First-principles data

r2SCAN on r2SCAN+rVV10 geometries predicts that a surface Hf atom (bonded to 6 O, and to Cl of the adsorbate; 1.9 Å below the adsorbate-free surface's top heavy atom; one of 2 alike) beside the adsorbed product of the step O-MoCl4* + H2O → O-MoCl3(OH)* + HCl (earlier: MoCl5 binds at O-H and loses Cl as HCl) on hydroxyl-covered monoclinic HfO2(-111) with OH densities of 2.3 nm⁻² (terminal) and 2.3 nm⁻² (bridging) (0.76 nm⁻² coverage) (remark: the product may have lower forms) has a Bader charge of Hf (ground state) of 2.62 e, a Bader charge of Hf (with the core hole, counting its charge) of 2.75 e and a range of the initial-state Hf 4f7/2 shifts over the like atoms (highest less lowest) of 0.16 eV.